Task: estimate the r²SCAN+rVV10//rev-vdW-DF2 result for the reaction Cu(dmap)2* → Cu(CH3N(CH3)CH2C(CH3)O)(dmap)* + H* on Al-terminated θ-CuAl2(001) precovered with 15.9 Al per nm² (1.83 nm² cell, dmap: 1-dimethylamino-2-propoxide) (remark: the same calculation in rev-vdW-DF2 missed its lab check on clean surfaces' barriers).
Answer: energy of the transition state relative to the gas-phase reactant -2.79 eV and energy of the transition state less that on the clean surface, both relative to the gas 0.45 eV

Q: What does r²SCAN+rVV10//rev-vdW-DF2 give for the reaction Ru(cod)(CO)3* → Ru(cyclo[CCH2CH2CHCHCH2CH2CH])(CO)3* + H* on Ru(0001) (cod: 1,5-cyclooctadiene) (remark: the same calculation in rev-vdW-DF2 missed its lab check)?
A: The energy of the transition state relative to the gas-phase reactant is -4.44 eV.

Task: estimate the rev-vdW-DF2 result for the reaction N2* → 2 N* on Si-terminated hexagonal MoSi2(10-11) (remark: this method missed its lab check).
Answer: energy of the transition state relative to the gas-phase reactant 0.55 eV

Task: estimate the rev-vdW-DF2 result for cleavage of PtCl2(CO)2* into PtCl2(CO)* and CO* on PtSi(011) terminated by Si (axis convention b < a < c) (remark: this method missed its lab check; it probably has a faster way to split; only an estimate, as no saddle converged).
Answer: energy of the transition state relative to the gas-phase reactant -1.62 eV

Task: estimate the RPBE//rev-vdW-DF2 result for the reaction AlH3(N(CH3)3)* → AlH3* + N(CH3)3* on Ir(111) precovered with 11.6 F per nm² (slab area 1.03 × 10⁻¹⁴ cm² per cell) (remark: only an estimate, as no saddle converged).
Answer: energy of the transition state relative to the gas-phase reactant -2.93 eV

Q: What does RPBE//rev-vdW-DF2 give for dissociation of adsorbed SiHI3 into SiHI2* and I* on Si-terminated CoSi2(111)?
A: The energy of the transition state relative to the gas-phase reactant is 0.91 eV.

Task: estimate the r²SCAN+rVV10//rev-vdW-DF2 result for the reaction HCl* → Cl* + H* on Si-terminated C54-TiSi2(111) precovered with 10.3 Cl per nm² (slab area 1.36 × 10⁻¹⁴ cm² per cell) (remark: the same calculation in rev-vdW-DF2 missed its lab check on clean surfaces' barriers; the layer has a lower arrangement that the search missed; the surface itself rearranges; counts from the reactant's rearranged layer; may include a further rebuilding of the surface; the saddle is mainly another motion than the bond's breaking).
Answer: energy of the transition state relative to the gas-phase reactant 0.46 eV and energy of the transition state less that on the clean surface, both relative to the gas 0.61 eV

Q: What does RPBE//rev-vdW-DF2 give for the surface reaction AlF2I_ads → AlF2_ads + I_ads on NiAl(110), Al/Ni termination?
A: The energy of the transition state relative to the gas-phase reactant is -1.00 eV.

Task: estimate the RPBE//rev-vdW-DF2 result for the reaction Mo(N(CH3)2)4* → Mo(CH3NCH2)(N(CH3)2)3* + H* on Mo(110) precovered with 11.4 O per nm² (1.75 nm² cell) (remark: the layer has a lower arrangement that the search missed; any barrier to entering the layer is left out).
Answer: energy of the transition state relative to the gas-phase reactant 1.26 eV

Task: estimate the rev-vdW-DF2 result for the elementary step Si2H6_ad → 2 SiH3_ad on Si-terminated Mo3Si(110) (remark: this method missed its lab check; an earlier saddle may be higher).
Answer: energy of the transition state relative to the gas-phase reactant -1.62 eV

Q: What does optB88-vdW//rev-vdW-DF2 give for the reaction AlH2(Me-amd)* → AlH2* + Me-amd* on Rh(111) (Me-amd: N,N'-dimethylacetamidinate) (remark: the same calculation in rev-vdW-DF2 missed its lab check)?
A: The energy of the transition state relative to the gas-phase reactant is -2.91 eV.

Task: estimate the RPBE//rev-vdW-DF2 result for the reaction CH3C(O)CHO* → CH3C(CH)O* + O* on Cu(111).
Answer: energy of the transition state relative to the gas-phase reactant 1.55 eV

Q: What does rev-vdW-DF2 give for the reaction Al(CH3CH(CH2)CH3)2(CH3O)* → Al(CH3CH(CH2)CH3)2* + CH3O* on Al-terminated Al3Ta(110) (remark: this method missed its lab check)?
A: The energy of the transition state relative to the gas-phase reactant is -1.53 eV.

Task: estimate the rev-vdW-DF2 result for the surface reaction SiH3F_ads → SiH2F_ads + H_ads on Ti5Si3(0001), Si/Ti termination (remark: this method missed its lab check; the saddle has no imaginary mode on a rigid slab; the program warned about an electronic state; the barrier may be too low, as DFT didn't follow the whole path; it probably has a faster way to split; the saddle is mainly another motion than the bond's breaking).
Answer: energy of the transition state relative to the gas-phase reactant -2.02 eV

Task: estimate the RPBE//rev-vdW-DF2 result for bond cleavage in SiCl3CH3* to yield CH3* and SiCl3* on the Si-terminated HfSi(210) slab (bulk cell with b < c < a) (remark: only an estimate, as no saddle converged).
Answer: energy of the transition state relative to the gas-phase reactant 1.58 eV

Q: What does optB88-vdW//rev-vdW-DF2 give for the decomposition of adsorbed SiI3N(C(CH3)(NCH3))(CH3) to adsorbed SiI2N(C(CH3)(NCH3))(CH3) and an adsorbed iodine atom on Si-terminated MnP-type RhSi(011) (lattice parameters b < a < c) (remark: the same calculation in rev-vdW-DF2 missed its lab check)?
A: The energy of the transition state relative to the gas-phase reactant is -1.66 eV.

Task: estimate the RPBE//rev-vdW-DF2 result for the reaction Si2Cl6* → 2 SiCl3* on Si-terminated NbSi2(10-12) precovered with 3.9 CH3O per nm² (slab area 1.53 × 10⁻¹⁴ cm² per cell) (remark: the surface itself rearranges; the layer rearranges into a higher form than its reference, and a lower one may exist; only an estimate, as no saddle converged).
Answer: energy of the transition state relative to the gas-phase reactant 2.63 eV

Q: What does rev-vdW-DF2 give for the decomposition of adsorbed SiCl3N(C(CH3)(NCH3))(CH3) to adsorbed N,N'-dimethylacetamidinate and adsorbed SiCl3 over the Co/Si-terminated (100) surface of CoSi (Me-amd: N,N'-dimethylacetamidinate) (remark: this method missed its lab check; DFT didn't follow the whole path)?
A: The energy of the transition state relative to the gas-phase reactant is -1.07 eV.

Q: What does RPBE//rev-vdW-DF2 give for the reaction Hacac* → acac* + H* on Al/Rh-terminated RhAl(110) (Hacac: acetylacetone (enol), acac: acetylacetonate)?
A: The energy of the transition state relative to the gas-phase reactant is 0.97 eV.

Task: estimate the optB88-vdW//rev-vdW-DF2 result for the reaction Al(iPr-amd)Cl2* → Al(iPr-amd)Cl* + Cl* on Al/Co-terminated CoAl(110) (iPr-amd: N,N'-diisopropylacetamidinate) (remark: the same calculation in rev-vdW-DF2 missed its lab check).
Answer: energy of the transition state relative to the gas-phase reactant -1.46 eV

Task: estimate the rev-vdW-DF2 result for the dissociation of adsorbed SiI3N(C(CH3)(NCH(CH3)2))(CH(CH3)2) into adsorbed iPr-amd and adsorbed SiI3 on Ni/Si-terminated NiSi(111) (iPr-amd: N,N'-diisopropylacetamidinate) (remark: this method missed its lab check; only an estimate, as no saddle converged; the top lies below the separated reactants or products).
Answer: energy of the transition state relative to the gas-phase reactant -0.75 eV

Task: estimate the optB88-vdW//rev-vdW-DF2 result for dissociation of adsorbed CO2 into CO* and O* on Si-terminated TaSi2(10-12) (remark: the same calculation in rev-vdW-DF2 missed its lab check).
Answer: energy of the transition state relative to the gas-phase reactant -0.28 eV

Task: estimate the RPBE//rev-vdW-DF2 result for the reaction IrH(PF3)4* → Ir(PF3)4* + H* on Si-terminated IrSi(011) (axes b < a < c) (remark: the barrier may be too low, as DFT didn't follow the whole path).
Answer: energy of the transition state relative to the gas-phase reactant 1.23 eV

Task: estimate the RPBE//rev-vdW-DF2 result for SiF3I(a) → SiF3(a) + I(a) on the Si-terminated (112) face of the tetragonal polymorph of WSi2.
Answer: energy of the transition state relative to the gas-phase reactant 0.58 eV